Calculated properties

Within HSE06, a Rb2CdCl2Br2(001) slab in I4/mmm, tetragonal (8.4 Å film) is found to have a calculated smallest direct gap of 4.545 eV.